DFT results

HSE06 on r²SCAN geometries gives a Zn atom (bonded to 3 O at 1.88 to 1.92 Å) in amorphous ternary oxide containing indium and zinc in a mole ratio of 1 to 3 (pristine, quenched model 6) (remark: such values missed their lab check; a learned potential made the glass) a zinc-67 quadrupolar coupling C_Q of 55.8 MHz. r2SCAN meta-GGA gives a Zn atom (bonded to 4 O at 1.96 to 2.07 Å) in amorphous ternary oxide containing indium and zinc in a mole ratio of 1 to 5 (pristine, quenched model 3) (remark: such values missed their lab check; a learned potential made the glass) a zinc-67 quadrupolar coupling C_Q of 27.0 MHz and an EFG tensor asymmetry of 0.25. LAK on r²SCAN geometries gives a Zn atom (bonded to 3 O; to 4 O without the defect; 2.47 Å from the defect) at an O vacancy holding one H (charge +1; as H on metal; the missing O was bonded to 1 Ga and 3 Zn; nearest metals Zn at 1.7 Å, Zn at 2.3 Å, Zn at 2.5 Å, Zn at 2.6 Å and Ga at 3.3 Å) in amorphous ternary oxide containing gallium and zinc in a mole ratio of 1 to 2 (remark: such values missed their lab check; a learned potential made the glass; includes a lasting rearrangement of the glass) a zinc-67 quadrupolar coupling C_Q of 48.7 MHz. LAK on r²SCAN geometries gives a Zn atom (bonded to 4 O; 3.69 Å from the defect) at an O vacancy with one H 2.9 Å away (charge -1; as H on metal; the missing O was bonded to 4 Zn; the metals nearest to the vacant site are Zn at 1.5 Å, Zn at 1.6 Å, Zn at 1.8 Å, Zn at 2.3 Å and Zn at 3.2 Å) in amorphous ternary oxide containing indium and zinc in a mole ratio of 1 to 2 (remark: such values missed their lab check; a learned potential made the glass; it may ionize in a larger cell; metals trap two of the electrons, and in HSE06 such forms are almost never as stable as charge +1) a zinc-67 quadrupolar coupling C_Q of -20.8 MHz. LAK on r²SCAN geometries predicts that a Zn atom (with a share of the trapped electrons; neighbours O at 1.89, 2.02 and 2.09 Å; nearest metal In at 2.63 Å; 2.06 Å from the defect) at an O vacancy with one H 2.0 Å away (charge -1; as H on metal; the missing O was bonded to 1 In and 3 Zn; the metals nearest to the vacant site are In at 1.6 Å, Zn at 1.9 Å, Zn at 2.1 Å, Zn at 2.6 Å and Zn at 3.3 Å) in amorphous ternary oxide containing indium and zinc in a mole ratio of 1 to 1 (remark: such values missed their lab check; a learned potential made the glass; it may ionize in a larger cell; metals trap two of the electrons, and in HSE06 such forms are almost never as stable as charge +1) has a zinc-67 quadrupolar coupling C_Q of -22.9 MHz and an EFG tensor asymmetry of 0.29. r2SCAN meta-GGA predicts that a Zn atom (neighbours O at 1.86, 1.98, 2.05 and 2.12 Å; nearest metal Ga at 2.50 Å; 2.67 Å from the defect) at an O vacancy (charge +2; the missing O was bonded to 1 Ga and 2 Zn; nearest metals Zn at 2.0 Å, Zn at 2.7 Å, Ga at 2.7 Å, Zn at 2.8 Å and Zn at 3.0 Å) in amorphous ternary oxide containing gallium and zinc in a mole ratio of 1 to 5 (remark: such values missed their lab check; a learned potential made the glass; includes a lasting rearrangement of the glass) has a zinc-67 quadrupolar coupling C_Q of -31.8 MHz and an EFG tensor asymmetry of 0.38. r2SCAN meta-GGA predicts that a Zn atom (bonded to 4 O at 1.95 to 2.10 Å) in amorphous ternary oxide containing gallium and zinc in a mole ratio of 1 to 1 (pristine, quenched model 7) (remark: such values missed their lab check; a learned potential made the glass) has a zinc-67 quadrupolar coupling C_Q of -22.1 MHz and an EFG tensor asymmetry of 0.62. LAK on r²SCAN geometries predicts that a Zn atom (bonded to 4 O; 3.50 Å from the defect) at an O vacancy holding one H (charge -1; as H on metal; the missing O was bonded to 2 In and 1 Ga; nearest metals In at 1.9 Å, Ga at 1.9 Å, In at 2.4 Å, Zn at 2.6 Å and Zn at 3.3 Å) in amorphous phase of In-Ga-Zn-O with 2:1:3 cation stoichiometry (remark: such values missed their lab check; a learned potential made the glass; it may ionize in a larger cell; metals trap two of the electrons, and in HSE06 such forms are almost never as stable as charge +1; the sign means little, as η is near 1) has a zinc-67 quadrupolar coupling C_Q of 22.7 MHz. HSE06 on r²SCAN geometries gives a Zn atom (bonded to 5 O at 1.98 to 2.21 Å) in amorphous phase of In-Ga-Zn-O with 5:1:6 cation stoichiometry (pristine, quenched model 5) (remark: such values missed their lab check; a learned potential made the glass) a zinc-67 quadrupolar coupling C_Q of -18.9 MHz.